Computed values

CH3C(CH2)N adsorbed on θ-CuAl2(101) (Al/Cu-terminated)
functional: rev-vdW-DF2
shortest C–Al bond length between adsorbate and surface: 2.10 Å
shortest N–Al bond length between adsorbate and surface: 1.97 Å
shortest N–Cu bond length between adsorbate and surface: 2.13 Å
maximum C–H bond distance in the adsorbate: 1.11 Å
max. C-C bond length (adsorbate): 1.50 Å
adsorbate C–N bond length: 1.35 Å